Simulation summary

When a Ga atom (bonded to 4 O; 3.96 Å from the defect) at an O vacancy holding two H (charge +2; as one H on metal and a hydroxyl; the missing O was bonded to 2 In and 1 Zn; nearest metals In at 2.0 Å, Zn at 2.5 Å, Zn at 2.8 Å, Zn at 3.7 Å and Ga at 4.0 Å) in amorphous InGaZnO4 of low density (4.75 g/cm³) is calculated with r²SCAN (remark: such values missed their lab check; a learned potential made the glass; includes a lasting rearrangement of the glass; the sign means little, as η is near 1), the quadrupole coupling C_Q of ⁷¹Ga is 21.8 MHz and the field-gradient asymmetry η is 0.94.